At the PBEsol with spin-orbit coupling level, an α-In2Se3-type monolayer of In2S3 in its polar form (the polar form is taken with its fourfold metal below and sixfold above, doped by two symmetric gates, carriers at 300 K, atoms held fixed, steps are vacuum above minus below, each extrapolated to the plane midway between the outermost atoms) (remark: not checked against measurements) shows an electrostatic potential difference across the stack at a hole concentration of 10×10¹³ cm⁻² of -1153.5 mV, an electrostatic potential difference across the stack at a hole concentration of 3×10¹³ cm⁻² of -1394.1 mV, an electrostatic potential difference across the stack at a hole concentration of 1×10¹³ cm⁻² of -1463.5 mV, a potential step at zero carrier density of -1498.2 mV, a potential step at an n-type carrier density of 1×10¹³ cm⁻² of -1462.2 mV and a potential step at an n-type carrier density of 3×10¹³ cm⁻² of -1388.3 mV.

According to r²SCAN+rVV10, an α-In2Se3-type monolayer of Ga2Se3 in its polar form (the polar form is taken with its fourfold metal below and sixfold above, doped by two symmetric gates, carriers at 300 K, atoms held fixed, steps are vacuum above minus below, each extrapolated to the plane midway between the outermost atoms) (remark: not checked against measurements) has an electrostatic potential difference across the stack at a hole concentration of 10×10¹³ cm⁻² of -1048.1 mV, an electrostatic potential difference across the stack at a hole concentration of 3×10¹³ cm⁻² of -1216.7 mV, an electrostatic potential difference across the stack at a hole concentration of 1×10¹³ cm⁻² of -1262.8 mV, a potential step at zero carrier density of -1285.3 mV, a potential step at an n-type carrier density of 1×10¹³ cm⁻² of -1288.3 mV and a potential step at an n-type carrier density of 3×10¹³ cm⁻² of -1295.8 mV.